Calculated properties

When NiNbTaP [P2_1/m] is calculated with DFT-r2SCAN, the G-modulus is 124 GPa, the Young modulus is 316 GPa, the ν is 0.28, the crystallographic density Dx is 10.5 g/cm^3, the bulk modulus −V(∂P/∂V) is 236 GPa and the Ranganathan–Ostoja-Starzewski anisotropy index is 0.23.

We ran DFT-r2SCAN on Zr8C5N3 [R-3m] and found that its G-modulus is 182 GPa, its Young modulus is 436 GPa, its ν is 0.20, its crystallographic density Dx is 6.80 g/cm^3, its bulk modulus −V(∂P/∂V) is 244 GPa and its Ranganathan–Ostoja-Starzewski anisotropy index is 0.01.

We ran DFT-r2SCAN on K3TcO2C4N4 [P-1] and found that its G-modulus is 8.1 GPa, its Young modulus is 21.4 GPa, its ν is 0.33, its crystallographic density Dx is 2.18 g/cm^3, its bulk modulus −V(∂P/∂V) is 19.3 GPa and its Ranganathan–Ostoja-Starzewski anisotropy index is 0.81.

When CaPt3As [P4/nmm] is calculated with DFT-r2SCAN, the G-modulus is 55.1 GPa, the Young modulus is 146 GPa, the ν is 0.33, the crystallographic density Dx is 12.6 g/cm^3, the bulk modulus −V(∂P/∂V) is 138 GPa and the Ranganathan–Ostoja-Starzewski anisotropy index is 0.22.

We ran r2SCAN+rVV10 on Sn3Te2Se [Immm] and found that its G-modulus is 31.1 GPa, its Young modulus is 77.0 GPa, its ν is 0.24, its crystallographic density Dx is 6.35 g/cm^3, its bulk modulus −V(∂P/∂V) is 48.8 GPa and its Ranganathan–Ostoja-Starzewski anisotropy index is 2.4.

We ran DFT-r2SCAN on Al3Nb4Zr2C3 [C2/c] and found that its G-modulus is 108 GPa, its Young modulus is 266 GPa, its ν is 0.23, its crystallographic density Dx is 6.07 g/cm^3, its bulk modulus −V(∂P/∂V) is 166 GPa and its Ranganathan–Ostoja-Starzewski anisotropy index is 0.01.

We ran DFT-r2SCAN on Pd4ScSr2Ge3 [P-4m2] and found that its G-modulus is 32.2 GPa, its Young modulus is 86.5 GPa, its ν is 0.34, its crystallographic density Dx is 7.07 g/cm^3, its bulk modulus −V(∂P/∂V) is 89.9 GPa and its Ranganathan–Ostoja-Starzewski anisotropy index is 0.34.

We ran DFT-r2SCAN on GaCuFe2 [I4/mmm] and found that its G-modulus is 52.1 GPa, its Young modulus is 141 GPa, its ν is 0.35, its crystallographic density Dx is 8.34 g/cm^3, its bulk modulus −V(∂P/∂V) is 155 GPa and its Ranganathan–Ostoja-Starzewski anisotropy index is 11.

We ran DFT-r2SCAN on Al2GaV2 [C2/c] and found that its G-modulus is 56.5 GPa, its Young modulus is 145 GPa, its ν is 0.28, its crystallographic density Dx is 5.10 g/cm^3, its bulk modulus −V(∂P/∂V) is 109 GPa and its Ranganathan–Ostoja-Starzewski anisotropy index is 0.92.

When La3Te2S [P-3m1] is calculated with r2SCAN+rVV10, the G-modulus is 30.7 GPa, the Young modulus is 80.0 GPa, the ν is 0.30, the crystallographic density Dx is 6.34 g/cm^3, the bulk modulus −V(∂P/∂V) is 67.4 GPa and the Ranganathan–Ostoja-Starzewski anisotropy index is 3.8.

We ran DFT-r2SCAN on Zr2Ni3Al5 [Cmc21] and found that its G-modulus is 73.0 GPa, its Young modulus is 186 GPa, its ν is 0.27, its crystallographic density Dx is 5.43 g/cm^3, its bulk modulus −V(∂P/∂V) is 136 GPa and its Ranganathan–Ostoja-Starzewski anisotropy index is 0.35.

We ran DFT-r2SCAN on cadmium(II) oxide [P4_2/mnm] and found that its G-modulus is 12.0 GPa, its Young modulus is 34.6 GPa, its ν is 0.44, its crystallographic density Dx is 6.28 g/cm^3, its bulk modulus −V(∂P/∂V) is 79.7 GPa and its Ranganathan–Ostoja-Starzewski anisotropy index is 3.7. In experiments on CdO (Fm-3m), the bulk modulus is 140 GPa. In experiments on CdO (rock salt, Fm-3m), the density is 8.2386 g/cm³ (300 K, X-ray density).

We ran DFT-r2SCAN on Ta2La5O12 [C2/m] and found that its G-modulus is 55.6 GPa, its Young modulus is 148 GPa, its ν is 0.33, its crystallographic density Dx is 6.98 g/cm^3, its bulk modulus −V(∂P/∂V) is 142 GPa and its Ranganathan–Ostoja-Starzewski anisotropy index is 0.16.

When CuKTe [P6_3/mmc] is calculated with r2SCAN+rVV10, the G-modulus is 22.6 GPa, the Young modulus is 55.8 GPa, the ν is 0.23, the crystallographic density Dx is 4.56 g/cm^3, the bulk modulus −V(∂P/∂V) is 30.5 GPa and the Ranganathan–Ostoja-Starzewski anisotropy index is 0.95.

We ran DFT-r2SCAN on Al3RhMg2 [P6_3/mmc] and found that its G-modulus is 54.5 GPa, its Young modulus is 138 GPa, its ν is 0.27, its crystallographic density Dx is 3.86 g/cm^3, its bulk modulus −V(∂P/∂V) is 98.9 GPa and its Ranganathan–Ostoja-Starzewski anisotropy index is 0.04.

We ran DFT-r2SCAN on BaO3 [Aea2] and found that its G-modulus is 18.1 GPa, its Young modulus is 48.7 GPa, its ν is 0.35, its crystallographic density Dx is 4.59 g/cm^3, its bulk modulus −V(∂P/∂V) is 49.3 GPa and its Ranganathan–Ostoja-Starzewski anisotropy index is 0.87.

We ran DFT-r2SCAN on Fe2NiCu [Pmmm] and found that its G-modulus is 78.1 GPa, its Young modulus is 205 GPa, its ν is 0.31, its crystallographic density Dx is 8.49 g/cm^3, its bulk modulus −V(∂P/∂V) is 180 GPa and its Ranganathan–Ostoja-Starzewski anisotropy index is 2.3.

We ran DFT-r2SCAN on HfCaSi2O7 [C2] and found that its G-modulus is 69.0 GPa, its Young modulus is 180 GPa, its ν is 0.30, its crystallographic density Dx is 4.74 g/cm^3, its bulk modulus −V(∂P/∂V) is 149 GPa and its Ranganathan–Ostoja-Starzewski anisotropy index is 0.95.

When Ga3AuY4 [Pmm2] is calculated with DFT-r2SCAN, the G-modulus is 40.3 GPa, the Young modulus is 103 GPa, the ν is 0.27, the crystallographic density Dx is 6.59 g/cm^3, the bulk modulus −V(∂P/∂V) is 75.2 GPa and the Ranganathan–Ostoja-Starzewski anisotropy index is 0.97.

When Pt3NiY2Ge4 [P-4m2] is calculated with DFT-r2SCAN, the G-modulus is 27.5 GPa, the Young modulus is 77.3 GPa, the ν is 0.41, the crystallographic density Dx is 10.3 g/cm^3, the bulk modulus −V(∂P/∂V) is 138 GPa and the Ranganathan–Ostoja-Starzewski anisotropy index is 1.9.

When Al2CuIr2NiZr2 [P-4m2] is calculated with DFT-r2SCAN, the G-modulus is 52.9 GPa, the Young modulus is 145 GPa, the ν is 0.37, the crystallographic density Dx is 10 g/cm^3, the bulk modulus −V(∂P/∂V) is 185 GPa and the Ranganathan–Ostoja-Starzewski anisotropy index is 0.66.

We ran DFT-r2SCAN on Pt5Rh2Ni5 [C2/m] and found that its G-modulus is 97.0 GPa, its Young modulus is 256 GPa, its ν is 0.32, its crystallographic density Dx is 15.3 g/cm^3, its bulk modulus −V(∂P/∂V) is 235 GPa and its Ranganathan–Ostoja-Starzewski anisotropy index is 0.60.

When Ba4As2O [Cmce] is calculated with r2SCAN+rVV10, the G-modulus is 21.4 GPa, the Young modulus is 55.1 GPa, the ν is 0.28, the crystallographic density Dx is 5.21 g/cm^3, the bulk modulus −V(∂P/∂V) is 42.7 GPa and the Ranganathan–Ostoja-Starzewski anisotropy index is 0.47.

When Al3CuRh2 [P4/mmm] is calculated with DFT-r2SCAN, the G-modulus is 100 GPa, the Young modulus is 255 GPa, the ν is 0.27, the crystallographic density Dx is 7.39 g/cm^3, the bulk modulus −V(∂P/∂V) is 184 GPa and the Ranganathan–Ostoja-Starzewski anisotropy index is 0.27.